{"formula": "amorphous InGaZnO4 (cooled at 3 K/ps)", "case": "O atom (bonded to 2 In and 2 Ga; 3.92 Å from the defect) at interstitial H (charge -1; as a hydroxyl; nearest metals Ga at 2.4 Å, In at 2.5 Å, In at 2.8 Å, In at 3.2 Å and Zn at 3.3 Å)", "xc": "r2SCAN", "remark": "not checked against measurements; a learned potential made the glass; it may ionize in a larger cell; metals trap two of the electrons, and in HSE06 such forms are almost never as stable as charge +1; includes a lasting rearrangement of the glass; without the cell's charged background, about 0.2 eV higher per unit of positive charge; with the core hole its sign may differ", "O 1s XPS binding energy shift (initial-state approximation) referenced to the mean of all O sites in the defect-free film [eV]": 0.09, "initial-state contribution to the O 1s binding energy shift, referenced to the same atom with no defect present [eV]": 0.33}
{"formula": "TiN(100) (clean surface)", "case": "reaction Ru(tmm)(CO)3 → Ru(tmm)(CO)2* + CO* (Ru(tmm)(CO)3 = tricarbonyl(trimethylenemethane)ruthenium) at a full inhibitor layer of benzenethiol (bound by PhSH → C6H5S* + ½ H2; 2.8 per nm²), 1.78 nm² cell, gas at 10 Pa", "xc": "transition-state theory on r2SCAN+rVV10", "remark": "not checked against measurements; a higher saddle may lie on the way; from a constrained structure, not a true saddle; its electronic state is in doubt; other bonds change too; with estimated vibrations", "log10 of the attempt frequency for reaction from the adsorbed state in s⁻¹ at 250 °C": 11.3, "log10 k_fwd (k_fwd in s⁻¹, adsorbed reactant) at 250 °C": -0.5}
{"formula": "otherwise H-covered Si0.75Ge0.25(001)-2×1, strained to the lattice of Si (−1.0%)", "case": "reaction Ge2H6(g) → GeH3* + GeH3* (dissociative adsorption; GeH3 goes to the Ge atom and GeH3 to the Si atom) at the two atoms of one dimer (bare Si and bare Ge), 2.36 nm² cell", "xc": "ωB97M-V//r2SCAN+rVV10", "remark": "r2SCAN+rVV10 missed its lab check on barriers; one random arrangement of the alloy; other bonds change too; the product isn't quite the equation's", "backward reaction barrier [eV]": 1.50}
{"formula": "amorphous InGaZnO4 with an amorphous SiO2 overlayer (model #2)", "case": "added F atom (bonded to 1 Zn at 1.96 Å and 1 Ga at 2.07 Å with an angle of 107°; 2.2 Å into the amorphous InGaZnO4 from the interface) at an O vacancy with added 2 F (charge 0; 1.5 Å into the amorphous InGaZnO4 from the interface) in a stack", "xc": "PBEsol ΔSCF on HSE06 geometries", "remark": "atoms' shifts narrowly missed their lab check; one small model of the interface; includes a wider rearrangement of the stack", "EB(F 1s) with respect to the VBM of a-InGaZnO4, calibrated with a single experimental peak [eV]": 683.17}
{"formula": "Si(100)-(2×1), with one F on each dimer atom", "case": "etch step F2(g) → F (on a further Si and a further Si) + F (on the site's neighbour Si), with the surface's Si-Si parted (the first reaction of F2 near the C-Si back bond of (*Si)2(*SiF)CF; C in place of the reacting Si atom), 1.18 nm² cell", "xc": "transition-state theory on RPBE//r2SCAN+rVV10", "remark": "r2SCAN+rVV10 missed its lab check on barriers; another bond may react more easily", "log₁₀[r(1 Torr, 25 °C)/s⁻¹] for reaction from the gas phase (r per free site)": -3.7, "log₁₀[r(1 Torr, 250 °C)/s⁻¹] for reaction from the gas phase (r per free site)": -0.7, "log₁₀[r(1 Torr, 600 °C)/s⁻¹] for reaction from the gas phase (r per free site)": 1.0}
{"formula": "hydroxylated α-Al2O3(0001), with 15.3 bridging OH per nm²", "case": "Si atom (in C8H11O2Si; bonded to 2 O and C, and to O of the surface) of the adsorbed product of the step O-H* + SiPh(OMe)3 → O-SiPh(OMe)2* + MeOH, coverage 0.73 per nm²", "xc": "PBEsol ΔSCF on r2SCAN+rVV10 geometries", "remark": "its lab check passed, but had no case like this; the product may have lower forms", "Si 2p3/2 BE (vs. E_vac of the adsorbate-free surface, one-point calibration to experiment) [eV]": 106.18}
{"formula": "Rh interstitial in a-Pd80Si20", "case": "relaxed from the largest voids, mean over sites", "xc": "r2SCAN", "remark": "not checked against measurements; a learned potential made the glass", "formation energy in the Rh-rich limit (bulk Rh reference) [eV]": 0.63, "insertion energy at the transition state of the easiest hop, with respect to bulk Rh [eV]": 1.58}
{"formula": "a-InGaZnO (In:Ga:Zn = 3:2:1)", "case": "O atom (bonded to 3 In and 1 Ga; 2.77 Å from the defect) at an O vacancy holding one H (charge +1; as H on metal; the missing O was bonded to 3 In and 1 Ga; nearest metals Ga at 2.1 Å, In at 2.2 Å, In at 2.3 Å, In at 2.6 Å and Zn at 3.6 Å)", "xc": "LAK on r2SCAN geometries", "remark": "such values missed their lab check; a learned potential made the glass; the sign means little, as η is near 1", "C_Q(¹⁷O) [MHz]": 1.74}
{"formula": "fluorinated β-Ga2O3(010), with 2.9 terminal F and 8.7 bridging F per nm²", "case": "etch step HF(g) → F (on 1 Ga) + H (on 1 O) (HF splitting its H-F bond, starting over Ga and O), 1.37 nm² cell", "xc": "HSE06-D3(BJ)//r2SCAN+rVV10", "remark": "not checked against measurements; a higher saddle may lie on the way; the surface is metastable, as it has a lower form", "Ea (from the adsorbed state) [eV]": 1.07, "relative TS energy (separated reactants = 0) [eV]": -0.11, "ΔE‡_rev [eV]": 0.27}
{"formula": "cleavage of the GeOCl–Cl bond in gas-phase GeOCl2", "xc": "CCSD(T)//ωB97X-D3(BJ)", "remark": "not checked against measurements", "BDE at 0 K [eV]": 3.38}
{"formula": "Al5W", "sg": "P6322, no. 182", "case": "r2SCAN structure", "xc": "LAK", "ballistic conductance per unit area across the (0001) plane [×10¹⁵ S/m²]": 0.284, "ballistic conductance per unit area across the (10-10) plane [×10¹⁵ S/m²]": 0.324, "ballistic conductance per unit area across the (11-20) plane [×10¹⁵ S/m²]": 0.331, "ballistic conductance per unit area across the (10-11) plane [×10¹⁵ S/m²]": 0.311}
{"formula": "Ni interstitial in a-SiO2", "case": "charge +1, mean over cells", "xc": "r2SCAN", "remark": "a learned potential made the glass", "Bader atomic charge of Ni at the TS of the hop [e]": 0.79, "total magnetic moment at the transition state of migration [Bohr magnetons]": 1, "nearest-neighbor distance of Ni at the transition state of migration [Å]": 1.97, "E_strain(TS) of the amorphous host, migration [eV]": 0.56}
{"formula": "L12 NaPb3", "experimental value": "a = 4.884 Å (AuCu3 I type (L1_2))", "xc": "RPBE", "unit cell dimension a [Å]": 5.022}
{"formula": "gaseous BFI", "case": "name: fluoroiodoboron", "xc": "ωB97M-V//ωB97X-D3(BJ)", "ΔE for cation relaxation from the neutral equilibrium structure [eV]": -1.39, "energy of the optimised anion relative to the vertically formed anion [eV]": -1.01}
{"formula": "amorphous SiO2 with 4.1 OH per nm²", "case": "reaction [C4H12NSi]* + Mo(PhEt)2 → [C4H12NSi]Mo(PhEt)* + PhEt (Mo(PhEt)2 = bis(ethylbenzene)molybdenum) at a full inhibitor layer of bis(dimethylamino)dimethylsilane (bound by SiMe2(NMe2)2 + H* → SiC4H12N* + C2H7N; 2.1 per nm²), less one molecule per cell,, 1.45 nm² cell", "xc": "HSE06-D3(BJ)//r2SCAN+rVV10", "remark": "not checked against measurements; one patch of a glass that a learned potential made; the reference layer relaxed to a lower form; the slab has a lower form", "ΔEr for forming the adsorbed products from the non-interacting reactants [eV]": 1.08, "ΔE_rxn (separated reactants → separated products) [eV]": 1.53}
{"formula": "isolated O⁰–Tc⁰ atom pair", "case": "lowest electronic state found, classical scattering by the repulsive part of the potential, by centre-of-mass energy", "xc": "scalar-relativistic ωB97M-V", "remark": "not checked against measurements", "cross section for momentum transfer at an energy of 100 eV [Å²]": 2.44, "cross section for momentum transfer at an energy of 300 eV [Å²]": 1.55, "cross section for momentum transfer at an energy of 1000 eV [Å²]": 0.802, "cross section for momentum transfer at an energy of 3000 eV [Å²]": 0.363}
{"formula": "hydrogenated amorphous silicon carbide (SiC:H) with 42% H (modelled as Si40C44H60)", "case": "reaction Si-H + H2O → Si-OH + H2 of one molecule with one Si-H bond, at one 1.48 Å bond picked as typical, with the attacked Si bonded to H at 1.48, C at 1.92, C at 1.93 and C at 2.03 Å, and the leaving H to 1 Si", "xc": "r2SCAN+rVV10", "remark": "not checked against measurements; the glass is a bond-switching model", "pre-reactive complex energy relative to the separated reactants (free molecule and empty glass) [eV]": -0.22}
{"formula": "Pt interstitial in a-Pd78Cu6Si16", "case": "relaxed from the largest voids, mean over sites", "xc": "r2SCAN", "remark": "not checked against measurements; a learned potential made the glass; other atoms move most in some hops", "insertion energy at the transition state of the easiest hop, with respect to bulk Pt [eV]": 1.13}
{"formula": "isolated O⁰–Cd⁰ atom pair", "case": "lowest electronic state found, head-on collision, by centre-of-mass energy", "xc": "scalar-relativistic Hartree-Fock", "remark": "not checked against measurements", "minimum approach distance at an energy of 1 eV [Å]": 1.772, "minimum approach distance at an energy of 3 eV [Å]": 1.621, "minimum approach distance at an energy of 10 eV [Å]": 1.385, "minimum approach distance at an energy of 30 eV [Å]": 1.146, "minimum approach distance at an energy of 100 eV [Å]": 0.884, "minimum approach distance at an energy of 300 eV [Å]": 0.664}
{"formula": "Mn-decorated Σ3(111)/[1-10] coherent twin GB in fcc-Rh", "case": "substituting for Rh, 1.33 solute atoms per nm²", "xc": "r2SCAN", "d_min(Mn-Rh) [Å]": 2.68, "Bader partial charge on the Mn solute [e]": 0.90, "dilation normal to the GB plane relative to the clean GB [Å]": 0.00, "local magnetic moment on the Mn solute [Bohr magnetons]": 3.63}
{"formula": "IrGa2", "sg": "Cmcm", "case": "r2SCAN structure, axes a < c < b", "xc": "PBEsol + Boltzmann transport with a constant mean free path", "remark": "the same calculation in r2SCAN missed its lab check; the mean Hall coefficient's sign depends on the scattering that is assumed; so anisotropic that a polycrystal's value can lie far from the mean", "ordinary low-field Hall coefficient RH for B ∥ a at 295 K (negative for electrons) [×10⁻¹⁰ m³/C]": -4.93, "ordinary low-field Hall coefficient RH for B ∥ b at 295 K (negative for electrons) [×10⁻¹⁰ m³/C]": 2.66, "ordinary Hall resistivity per unit field ρH/B at 295 K for weak B along c (negative for electron-like conduction) [×10⁻¹⁰ m³/C]": 2.40, "direction-averaged ordinary low-field Hall coefficient RH at 295 K (negative for electrons) [×10⁻¹⁰ m³/C]": 0.044}
{"formula": "short-circuited V(001)/BaTiO3(001)/V(001) capacitor with a tetragonal P4mm film", "case": "16 cation planes thick, ending in TiO2 below and BaO above, bcc V strained to fit the film, abrupt single-domain model, polarized away from the top interface, reached by spontaneous reversal from the opposite polarity, planes counted from the interface that the polarization points away from", "xc": "r2SCAN+rVV10", "remark": "not checked against measurements; the electrode is strained by up to 5.9%", "average Bader charge of the cations in cation plane 1 [e]": 1.44, "average Bader charge of the cations in cation plane 2 [e]": 2.20, "average Bader charge of the cations in cation plane 3 [e]": 1.56, "average Bader charge of the cations in cation plane 4 [e]": 2.25, "average Bader charge of the cations in cation plane 5 [e]": 1.56, "average Bader charge of the cations in cation plane 6 [e]": 2.27}
{"formula": "Ga+Ta co-substituted Hf0.5Zr0.5O2 with the tetragonal P42/nmc structure (cation-site fractions: 12.5% Ga, 12.5% Ta)", "case": "stress-free, one quasi-random Hf12Zr12Ga4Ta4O64 cell", "xc": "r2SCAN+rVV10", "remark": "the tetragonal cell is distorted, and is tetragonal only on average; the cell is held, and may deform if free", "mean Born effective charge on Ga atoms [e]": 3.46, "mean Born effective charge on Hf atoms [e]": 5.27, "mean Born effective charge on Zr atoms [e]": 5.34, "mean Born effective charge on Ta atoms [e]": 6.25, "mean Born effective charge on O atoms [e]": -2.60}
{"formula": "β-Si3N4", "case": "pair made of silicon-site carbon and an oxygen interstitial, charge -1, spin 1/2, about C1 symmetry, nucleus: N with 3 Si at 1.73 to 1.75 Å, 2.75 Å from the atom with the most spin", "xc": "r2SCAN on HSE06 geometries", "remark": "this charge is never the stable one; in a test radical the isotropic part was over 25% off the all-electron value", "a_iso(¹⁴N) [MHz]": 3.90, "b(¹⁴N) in A∥ = a + 2b [MHz]": 1.84}